Simulation summary

* Pt7Ni2 (P-31m): HSEsol net spin moment 0.49 Bohr magnetons per atom
* EuCuSF (No. 129): PBEsol+U net spin moment 1.75 Bohr magnetons per atom